DFT results

hexagonal gallium mononitride, iron replacing gallium neighboring arsenic replacing nitrogen (Fe_{Ga}–As_{N}), charge +1, spin 2, about C3v symmetry, nucleus: Ga with 4 N at 1.92 to 1.98 Å, 2.85 Å from the atom with the most spin, mean of 3 alike by PBEsol on HSE06 geometries (remark: may be spin-contaminated; the sign means little, as η is near 1) => quadrupole coupling eQVzz/h of ⁶⁹Ga 13.9 MHz